With HSE12s, we obtain for wurtzite MgTe in P63mc, no. 186 a calculated smallest direct gap of 3.342 eV. Experimentally, it has a band gap of 3.49 eV (β, wurtzite, direct). Calculations on ZnCd3Te4 in I-42m, no. 121 with LDA yield a calculated smallest direct gap of 0.811 eV.